IrPS (P2_1/c, no. 14) | r2SCAN | compression modulus 204 GPa
ThPSe (P4/nmm) | r2SCAN+rVV10 | compression modulus 98 GPa